Calculated properties

reaction Mo(N(CH₃)₂)2* → Mo(N(CH₃)₂)* + N(CH₃)₂* on Si-terminated Mo₅Si₃(110) by rev-vdW-DF2 (remark: this method missed its lab check) -> activation barrier relative to the adsorbed reactant 0.54 eV